Calculated properties

With r2SCAN+D3(BJ)-ATM+SOC, we obtain for C14H24Sn2 [No. 12] (remark: doubtful) a harmonic mean of the directional hole effective masses of 2.750 m_0.